Sr3GeO5 (No. 130), temp. 300 K / DFT-r2SCAN / phonon frequency below which 50% of the heat is carried: 53 cm^-1 / phonon frequency below which 90% of the heat is carried: 155 cm^-1
Ca6GaN5 (P63/mcm), at 600 K / DFT-r2SCAN / phonon frequency below which 50% of the heat is carried: 85 cm^-1 / phonon frequency below which 90% of the heat is carried: 234 cm^-1
Tm(OH)2Cl (No. 62), temp. 300 K / r2SCAN+rVV10 / phonon frequency below which 50% of the heat is carried: 59 cm^-1 / phonon frequency below which 90% of the heat is carried: 161 cm^-1
ZnInAlSe4 (I-4), at 300 K / r2SCAN+rVV10 / phonon frequency below which 50% of the heat is carried: 37 cm^-1 / phonon frequency below which 90% of the heat is carried: 65 cm^-1
KNiAsO4 (No. 148), temp. 600 K / r2SCAN+U / phonon frequency below which 50% of the heat is carried: 51 cm^-1 / phonon frequency below which 90% of the heat is carried: 139 cm^-1
Ga2Te5 (Cmc21), at 600 K / r2SCAN+rVV10 / phonon frequency below which 50% of the heat is carried: 32 cm^-1 / phonon frequency below which 90% of the heat is carried: 85 cm^-1
Ce3AlVS7 (No. 173), temp. 600 K / DFT-r2SCAN / phonon frequency below which 50% of the heat is carried: 38 cm^-1 / phonon frequency below which 90% of the heat is carried: 130 cm^-1
InGaS3 (No. 36), temp. 600 K / r2SCAN+rVV10 / phonon frequency below which 50% of the heat is carried: 33 cm^-1 / phonon frequency below which 90% of the heat is carried: 103 cm^-1
CoGa3 (No. 136), temp. 300 K / DFT-r2SCAN / phonon frequency below which 50% of the heat is carried: 54 cm^-1 / phonon frequency below which 90% of the heat is carried: 221 cm^-1
MgCd2Se2S (No. 36), temp. 300 K / r2SCAN+rVV10 / phonon frequency below which 50% of the heat is carried: 27 cm^-1 / phonon frequency below which 90% of the heat is carried: 66 cm^-1
ZnAlBS4 (No. 82), temp. 600 K / DFT-r2SCAN / phonon frequency below which 50% of the heat is carried: 48 cm^-1 / phonon frequency below which 90% of the heat is carried: 95 cm^-1
Rb3AuSi4 (No. 59), temp. 300 K / DFT-r2SCAN / phonon frequency below which 50% of the heat is carried: 27 cm^-1 / phonon frequency below which 90% of the heat is carried: 77 cm^-1
Dy2O2(CN2) (P-3m1), at 300 K / DFT-r2SCAN / phonon frequency below which 50% of the heat is carried: 74 cm^-1 / phonon frequency below which 90% of the heat is carried: 165 cm^-1
NiPdV2O8 (No. 164), temp. 300 K / r2SCAN+U / phonon frequency below which 50% of the heat is carried: 76 cm^-1 / phonon frequency below which 90% of the heat is carried: 247 cm^-1
CaY2Te2Se2 (No. 10), temp. 600 K / r2SCAN+rVV10 / phonon frequency below which 50% of the heat is carried: 48 cm^-1 / phonon frequency below which 90% of the heat is carried: 114 cm^-1
orthorhombic perovskite neodymium gallate, temp. 300 K / DFT-r2SCAN / phonon frequency below which 50% of the heat is carried: 64 cm^-1 / phonon frequency below which 90% of the heat is carried: 232 cm^-1